{"compound": "near-interface O vacancy with added NH, for a-Al2O3 on a-SiO2", "system": "in the amorphous Al2O3, 1.2 Å away from interface 1", "method": "HISS", "remark": "one site in one model; a nearby site is lower; a lower state of another sort isn't counted; includes a wider rearrangement of the stack; a lower structure may be missing; the passivant doesn't stay bonded at the defect; not checked against measurements", "reaction energy of passivation referenced to N2 and H2 molecules (exothermic < 0), Fermi level at amorphous Al2O3 mid-gap [eV]": -1.55, "E_pass for NH3 passivation with H2 evolution, negative if exothermic, E_F = midgap of amorphous Al2O3 [eV]": -0.32}